Computed values

NH$_4$Na$_2$Tl$_3$Be$_2$InAlF$_{14}$ (P1) was studied in r2SCAN+rVV10, where its Young's modulus equals 45 GPa.
Within r2SCAN+rVV10, DyInI$_3$Br (P2$_1$/c) is found to have a Young's modulus of 16 GPa.